Simulation summary

DFT-HSE06 predicts that Sr2ZnGeN [P2_1/m] has a calculated band gap of 0.00 eV.

LDA (VWN) predicts that LiSbSe2 [R-3m] has a calculated band gap of 0.50 eV.